Calculated properties

[r2SCAN meta-GGA] BaO2F (space group R3m, No. 160), neutral fluorine vacancy defect, calculated in a cell of 32 atoms: density of states within about 0.4 eV of the Fermi level = 0.754 states/eV per atom
[rev-vdW-DF2] Ir2Nb2Mg (space group P4/mbm, No. 127), substitutional tungsten impurity at the niobium site, 1/12 substitution: density of states within about 0.4 eV of the Fermi level = 0.613 states/eV per atom
[r²SCAN+D3(BJ)] In3Rh2Ti3 (space group P-62m, No. 189), substitutional niobium impurity at the titanium site, 1/9 substitution: density of states within about 0.4 eV of the Fermi level = 0.600 states/eV per atom
[MS-B86bl] Al3CaGe (space group P1, No. 1), neutral antisite aluminum on the germanium sublattice, calculated in a cell of 25 atoms: density of states within about 0.4 eV of the Fermi level = 0.387 states/eV per atom
[rVV10] Ti2Pt3S5Se5 (space group P1), Bi substituting for Ti (next to 3 S and 3 Se), 1 in 4: density of states within about 0.4 eV of the Fermi level = 0.248 states/eV per atom
[r²SCAN+D3(BJ)] Ga7Ag2Sr3 (space group C2/m, No. 12), neutral silver vacancy defect, calculated in a cell of 36 atoms: density of states within about 0.4 eV of the Fermi level = 0.368 states/eV per atom
[r2SCAN meta-GGA] ZnRu2YLa (space group Imm2, No. 44): density of states within about 0.4 eV of the Fermi level = 0.727 states/eV per atom
[GGA-PBEsol] Ni3VSe4 (space group P-43m, No. 215), neutral selenium vacancy defect, calculated in a cell of 32 atoms: density of states within about 0.4 eV of the Fermi level = 0.780 states/eV per atom
[MS2] Mn3Ge (space group P63/mmc), Ga substituting for Ge, 16.7% Ga (remark: doubtful: the cells may be in different spin or electronic states, so their differences needn't come from the stated change): density of states within about 0.4 eV of the Fermi level = 0.756 states/eV per atom, spin polarisation near the Fermi level = 6.16 %, net spin moment of the cell = 28.45 μB, largest spin moment on one atom = 2.149 μB
[r2SCAN meta-GGA] Y6In2O (space group Fm-3m), Pb substituting for In, 1 in 8: density of states within about 0.4 eV of the Fermi level = 0.915 states/eV per atom
[HSE06 hybrid DFT] AlIrRuMo5 (space group Pmm2, No. 25): density of states within about 0.4 eV of the Fermi level = 0.424 states/eV per atom
[r2SCAN meta-GGA] Ni3Pt4Hf (space group C2/m, No. 12), substitutional cobalt impurity at the nickel site (next to 4 Ni and 8 Pt), 1/12 substitution: density of states within about 0.4 eV of the Fermi level = 0.725 states/eV per atom, spin polarisation near the Fermi level = -42.18 %, net spin moment of the cell = 12.31 μB, largest spin moment on one atom = 2.221 μB
[GGA-PBEsol] Ag3Ti3S8 (space group R-3m, No. 166), neutral titanium interstitial, calculated in a cell of 28 atoms (remark: doubtful: the cells may differ in a second way, such as a distortion that only some of them made, so their differences needn't come from the stated change): density of states within about 0.4 eV of the Fermi level = 0.466 states/eV per atom
[SCAN+rVV10] GaV5B2 (space group I4/mcm, No. 140), neutral vanadium vacancy defect (14-fold site), calculated in a cell of 32 atoms: density of states within about 0.4 eV of the Fermi level = 0.534 states/eV per atom
[HISS] ZrScN (space group P3m1, No. 156), substitutional phosphorus impurity at the nitrogen site, 1/9 substitution: density of states within about 0.4 eV of the Fermi level = 0.459 states/eV per atom
[DFT-LDA] Sn2GeSi9 (space group P3m1, No. 156), neutral silicon vacancy defect (site 3 of 9), calculated in a cell of 48 atoms: density of states within about 0.4 eV of the Fermi level = 0.184 states/eV per atom
[HSEsol] Bi3Sr2 (space group C2/m, No. 12), substitutional germanium impurity at the bismuth site (9-fold site), 1/15 substitution: density of states within about 0.4 eV of the Fermi level = 0.342 states/eV per atom
[TM] WTi5C4Si2 (space group P3m1), Bi substituting for Si (next to 6 Ti), 1 in 8: density of states within about 0.4 eV of the Fermi level = 0.317 states/eV per atom
[WC] MgSc2SnSi (space group Pmc21): density of states within about 0.4 eV of the Fermi level = 0.464 states/eV per atom, energy of mixing from MgSc2Sn2 and MgSc2Si2 in the P4/mbm structure = 31.60 meV/atom
[r2SCAN meta-GGA] TaCrP (space group P-62m): density of states within about 0.4 eV of the Fermi level = 0.650 states/eV per atom, shear modulus (Hill average) = 98.77 GPa, Young's modulus (Hill average) = 264.5 GPa, elastic constant C11 = 377.2 GPa, elastic constant C12 = 191.4 GPa, elastic constant C13 = 249.2 GPa
[N12] Mn5Si3 (space group P6_3/mcm, No. 193): density of states within about 0.4 eV of the Fermi level = 1.188 states/eV per atom
[DFT-LDA] Ni5Pt2Fe3 (space group P4/mmm, No. 123): density of states within about 0.4 eV of the Fermi level = 1.187 states/eV per atom, spin polarisation near the Fermi level = -33.40 %, largest spin moment on one atom = 2.616 μB
[GGA-PBEsol] Hf3Fe2Cu (space group P4/mmm): density of states within about 0.4 eV of the Fermi level = 0.705 states/eV per atom
[rev-vdW-DF2] Pt3HfSe8 (space group P-3m1, No. 164), neutral selenium vacancy defect (site 4 of 4), calculated in a cell of 36 atoms: density of states within about 0.4 eV of the Fermi level = 0.276 states/eV per atom